DFT results

RbIO4 (I41/a) | r2SCAN meta-GGA | formation energy -0.8 eV per atom
HfSeS (P3m1) | r2SCAN+rVV10 | formation energy -1.7 eV per atom
Fe$_{6}$Ga$_{2}$Al intermetallic (Cm) | r2SCAN meta-GGA | formation energy -0.1 eV per atom
Y$_{5}$In$_{2}$O$_{2}$ (yttrium indium oxide) (Imma) | r2SCAN+rVV10 | formation energy -1.7 eV per atom